SrMg2Ag2Sn2 [R-3m, rhombohedral] / DFT-r2SCAN / nearest neighbours (Ag–Sn) 2.81 Å / nearest neighbours (Mg–Ag) 2.85 Å / nearest neighbours (Sr–Sn) 3.47 Å
RhPt2Zn6 [C2/m, monoclinic] / DFT-r2SCAN / nearest neighbours (Pt–Zn) 2.57 Å / nearest neighbours (Rh–Zn) 2.59 Å / nearest neighbours (Zn–Zn) 2.62 Å
MgPd4Sb2 [P4/mmm] / DFT-r2SCAN / nearest neighbours (Pd–Sb) 2.74 Å / nearest neighbours (Mg–Pd) 2.75 Å
TaMo [Cmmm, orthorhombic] / DFT-r2SCAN / nearest neighbours (Ta–Mo) 2.75 Å
AlB2-type CaGa2 [P6/mmm, hexagonal] / DFT-r2SCAN / nearest neighbours (Ga–Ga) 2.45 Å / nearest neighbours (Ca–Ga) 3.29 Å
Th6BSe3S2 [C2/m] / DFT-r2SCAN / nearest neighbours (Th–B) 2.71 Å / nearest neighbours (Th–S) 2.84 Å / nearest neighbours (Th–Se) 3.00 Å
CsRhPuS3 [P21/m, monoclinic] / r2SCAN+rVV10 / nearest neighbours (Rh–S) 2.31 Å / nearest neighbours (Pu–S) 2.70 Å / nearest neighbours (Cs–S) 3.50 Å
Eu2CuO4 [I4/mmm] / DFT-r2SCAN / nearest neighbours (Cu–O) 1.94 Å / nearest neighbours (Eu–O) 2.29 Å